Q: What does DFT-HSE06 give for the (001) surface of GeSi$_{5}$ (#13) (4.1 Å slab, dangling bonds saturated with H)?
A: The ionization potential (IP) is 6.17 eV.